Computed values

* freestanding Hf$_{0.5}$Zr$_{0.5}$O$_2$ membrane with (110) faces and 6 cation layers, derived from the tetragonal P42/nmc polymorph, indexed on a 3.6 × 3.6 × 5.2 Å cell, Hf and Zr in alternate planes, with 1 × (3 O replaced by 2 N) on each face per 26 Å² cell: r2SCAN+rVV10 (remark: not checked against measurements; the film left that phase as it relaxed, and what it became depends on the search) d_1,2 (cation layers numbered from the higher-E$_{vac}$ surface) 2.440 angstrom, d_2,3 (cation layers numbered from the higher-E$_{vac}$ surface) 2.611 angstrom, d_3,4 (cation layers numbered from the higher-E$_{vac}$ surface) 2.637 angstrom, d_4,5 (cation layers numbered from the higher-E$_{vac}$ surface) 2.616 angstrom, d_5,6 (cation layers numbered from the higher-E$_{vac}$ surface) 2.442 angstrom
* a free-standing (110) film of 5 cation layers cut from tetragonal (P42/nmc) ZrO2, indexed on a 3.6 × 3.6 × 5.2 Å cell, bare, held to its symmetry: r2SCAN+rVV10 (remark: not checked against measurements; keeps its phase only while its symmetry is held) interlayer separation Δz between cation planes 1 and 2 (plane 1 at the surface, two-face average) 2.600 angstrom, interlayer separation Δz between cation planes 2 and 3 (plane 1 at the surface, two-face average) 2.573 angstrom